| crystal | space group | theory | electron effective mass for density of states calculations [mₑ] | effective density of states at the conduction band edge at 300 K [cm^-3] | separation between the lowest conduction band and the next one of the same spin [eV] | energy distance to the bottom of the conduction band of opposite spin [eV] | effective hole mass [mₑ] | DOS effective mass m*_DOS (holes) [mₑ] |
|---|---|---|---|---|---|---|---|---|
| PuLaH2I4 | P-6m2, hexagonal | r²SCAN+rVV10 | 6.6 | 4.2e+20 | 0.13 | 1.49 | 37 | 10 |